Computed values

HfRu5Si4 (#123) was studied in r2SCAN, where its density ρ equals 9.989 g/cc, its nearest-neighbor distance averaged over all atoms equals 2.532 Å, its cell parameter a equals 2.951 Å and its average distance from the Hf site to its 14 nearest neighbors equals 2.902 Å.